| crystal | theory | volume [Å³ per atom] |
|---|---|---|
| CaBe2Ge2-type SrPt$_{2}$As$_{2}$ | r2SCAN meta-GGA | 20.0 |